Simulation summary

| Crystal | Symmetry | System | Functional | Remark | Result |
|---|---|---|---|---|---|
| BaMgPt2Zn | I-4m2 | - | TM | - | N(E) within ~0.2 eV of E_F 0.361 states/eV per atom |
| CaBaN4 | C2 | biaxially strained by -1% in the (001) plane | HSE06 hybrid DFT | - | N(E) within ~0.2 eV of E_F 0.333 states/eV per atom |
| NbW4 | I4/m | - | r2SCAN meta-GGA | - | N(E) within ~0.2 eV of E_F 0.365 states/eV per atom |
| CrIr3 | Pm-3m | +2% uniaxial strain along [111] | optB86b-vdW | - | N(E) within ~0.2 eV of E_F 0.752 states/eV per atom; average band velocity magnitude at E_F 5.415 10⁵ m/s; spin polarization around the Fermi energy 41.75 %; highest spin magnetic moment among all atomic sites 1.706 Bohr magnetons; E_strain 10.50 meV atom⁻¹; uniaxial stress (tension positive) 12.10 GPa |
| CdZn3 | R-3m | - | GGA-PBEsol | doubtful | N(E) within ~0.2 eV of E_F 0.338 states/eV per atom; average band velocity magnitude at E_F 10.49 10⁵ m/s |
| BiScS2 | C2/c | - | GGA-PBEsol | - | N(E) within ~0.2 eV of E_F 0.134 states/eV per atom |
| Sn2Co | Fm-3m | biaxially strained by +1% in the (001) plane | optB88-vdW | - | N(E) within ~0.2 eV of E_F 0.681 states/eV per atom; average band velocity magnitude at E_F 4.783 10⁵ m/s; E_strain 2.020 meV atom⁻¹; mean in-plane stress σ_∥ (positive = tensile) 1.446 GPa |
| AuTi2Hf | P4/mmm | - | HSE06 hybrid DFT | - | N(E) within ~0.2 eV of E_F 0.537 states/eV per atom; average band velocity magnitude at E_F 2.617 10⁵ m/s; arithmetic mean of the Voigt and Reuss shear moduli 68.44 GPa; Hill-averaged Young's modulus 174.7 GPa; stiffness matrix element C11 230.2 GPa; stiffness matrix element C12 62.99 GPa |
| In2ScBa | P4/mmm | - | HSE06 hybrid DFT | - | N(E) within ~0.2 eV of E_F 0.588 states/eV per atom; average band velocity magnitude at E_F 5.062 10⁵ m/s |
| ZrTi2PtO | I4/mcm | - | WC | - | N(E) within ~0.2 eV of E_F 0.773 states/eV per atom |
| IrNbTa2 | P4/mmm | - | vdW-DF-cx | - | N(E) within ~0.2 eV of E_F 0.681 states/eV per atom; average band velocity magnitude at E_F 4.409 10⁵ m/s |
| SnPbGe3Si3 | Pm | +1% biaxial strain in the (001) plane | r2SCAN+SOC | - | N(E) within ~0.2 eV of E_F 0.038 states/eV per atom |